BaSrZn$_2$Sn$_2$ (space group P-3m1) | r2SCAN | lattice parameter along the a axis: 4.653 Å | lattice parameter c: 9.563 Å | D$_{calc}$: 5.493 g/cm3 | average distance from each atom to its closest neighbor: 2.984 Å
Be$_3$Zn$_3$S$_5$Se (space group P3m1), +2% (0001) biaxial strain | r2SCAN | lattice parameter along the a axis: 3.730 Å | lattice parameter c: 17.94 Å | D$_{calc}$: 3.552 g/cm3 | average distance from each atom to its closest neighbor: 2.213 Å | minimum first-shell distance around Zn: 2.310 Å | maximum first-shell Zn–neighbour separation r$_{max}$: 2.380 Å
GaAl$_3$P$_2$As$_2$ (space group Amm2), 4 GPa | r2SCAN | lattice parameter along the a axis: 3.881 Å | b-axis length: 7.762 Å | lattice parameter c: 10.97 Å | D$_{calc}$: 3.641 g/cm3 | average distance from each atom to its closest neighbor: 2.362 Å | minimum first-shell distance around Ga: 2.353 Å
SrPtH$_4$ (space group Immm) | r2SCAN | lattice parameter along the a axis: 4.238 Å | b-axis length: 4.932 Å | lattice parameter c: 7.075 Å | D$_{calc}$: 6.439 g/cm3 | average distance from each atom to its closest neighbor: 1.810 Å | mean bond length at the Pt site for 4-fold coordination: 1.637 Å
ZrBiSe (space group C2/m) | r2SCAN | lattice parameter along the a axis: 7.028 Å | b-axis length: 13.26 Å | lattice parameter c: 3.862 Å | D$_{calc}$: 8.368 g/cm3 | average distance from each atom to its closest neighbor: 2.777 Å | mean bond length at the Bi site for 6-fold coordination: 3.049 Å
TaNi (space group P4/nmm) | r2SCAN | lattice parameter along the a axis: 3.140 Å | lattice parameter c: 5.782 Å | D$_{calc}$: 13.96 g/cm3 | average distance from each atom to its closest neighbor: 2.570 Å | minimum first-shell distance around Ni: 2.570 Å | maximum first-shell Ni–neighbour separation r$_{max}$: 2.634 Å
CsKNa$_2$Te$_2$ (space group P4mm), -1.2% (110) biaxial strain | HSE06 | lattice parameter along the a axis: 5.198 Å | lattice parameter c: 8.374 Å | D$_{calc}$: 3.473 g/cm3 | average distance from each atom to its closest neighbor: 3.337 Å | minimum first-shell distance around K: 3.753 Å | maximum first-shell K–neighbour separation r$_{max}$: 3.873 Å
Ca4SeTe3 (space group Cmmm), +1.5% uniaxial strain along [010] | r2SCAN | lattice parameter along the a axis: 8.859 Å | b-axis length: 12.73 Å | lattice parameter c: 4.424 Å | D$_{calc}$: 4.140 g/cm3 | average distance from each atom to its closest neighbor: 3.110 Å | minimum first-shell distance around Te: 3.131 Å
ordered Mg$_{0.6}$Zn$_{0.4}$O (space group I4/mmm), 6 GPa | r2SCAN | lattice parameter along the a axis: 2.960 Å | lattice parameter c: 20.95 Å | D$_{calc}$: 5.133 g/cm3 | average distance from each atom to its closest neighbor: 2.076 Å | minimum first-shell distance around O: 2.058 Å | maximum first-shell O–neighbour separation r$_{max}$: 2.136 Å
SrSbBiO$_6$ (space group P312), [11-20] axis strained uniaxially by -3% | r2SCAN | lattice parameter along the a axis: 5.454 Å | lattice parameter c: 5.422 Å | D$_{calc}$: 6.260 g/cm3 | average distance from each atom to its closest neighbor: 2.065 Å | minimum first-shell distance around Bi: 2.086 Å | maximum first-shell Bi–neighbour separation r$_{max}$: 2.109 Å
CsSiS3 (space group P-1) | HSE06 | lattice parameter along the a axis: 6.195 Å | b-axis length: 7.004 Å | lattice parameter c: 7.920 Å
BaMg$_2$Sb$_2$ (space group I4/mmm) | r2SCAN | lattice parameter along the a axis: 4.572 Å | lattice parameter c: 14.82 Å | D$_{calc}$: 4.604 g/cm3 | average distance from each atom to its closest neighbor: 3.056 Å | mean bond length at the Mg site for 8-fold coordination: 3.054 Å [experiment: BaMg2Sb2 (Al2CaSi2 type, P-3m1): density 4.47 g/cm³ (X-ray density)]
HfSnSe$_2$Te$_2$ (space group P-3m1), [0001] axis strained uniaxially by -3.6% | r2SCAN+D3(BJ) | lattice parameter along the a axis: 3.909 Å | lattice parameter c: 12.51 Å | D$_{calc}$: 7.126 g/cm3 | average distance from each atom to its closest neighbor: 2.799 Å | minimum first-shell distance around Hf: 2.865 Å | maximum first-shell Hf–neighbour separation r$_{max}$: 2.865 Å
Li$_3$VSe$_4$ (space group P-43m) | r2SCAN | lattice parameter along the a axis: 6.152 Å | D$_{calc}$: 2.765 g/cm3 | average distance from each atom to its closest neighbor: 2.387 Å
InAl2NAs2 (space group P3m1), -1.5% biaxial strain in the (0001) plane | r2SCAN | lattice parameter along the a axis: 3.801 Å | lattice parameter c: 9.441 Å | D$_{calc}$: 4.676 g/cm3 | average distance from each atom to its closest neighbor: 2.196 Å | minimum first-shell distance around In: 2.287 Å | maximum first-shell In–neighbour separation r$_{max}$: 2.287 Å
Ag2Au (space group I4/mmm), +3% biaxial strain in the (001) plane | r2SCAN | lattice parameter along the a axis: 2.987 Å | lattice parameter c: 11.78 Å | D$_{calc}$: 13.04 g/cm3 | average distance from each atom to its closest neighbor: 2.882 Å | minimum first-shell distance around Au: 2.885 Å | maximum first-shell Au–neighbour separation r$_{max}$: 2.987 Å